Computed values

Calculations on V_O + 2 F near the amorphous HfO$_2$/amorphous SiO$_2$ interface, model 2 (within non-crystalline HfO$_2$, 1.0 Å from interface no. 1) with DFT (r2SCAN) (remark: one site in one model; not checked against measurements) yield a binding energy of 2 F atoms relative to separate interstitials 6.0 Å into amorphous HfO$_2$ (positive if bound), Fermi level at the amorphous HfO$_2$ conduction-band edge of -0.14 eV.